DFT results

compound; case; theory; remark; calculated band gap [eV]
CrIr2; (001) film, about 8 Å thick ({0001} on the underlying hexagonal axes), with Au for the outermost Ir; DFT (PBEsol); doubtful; 0.0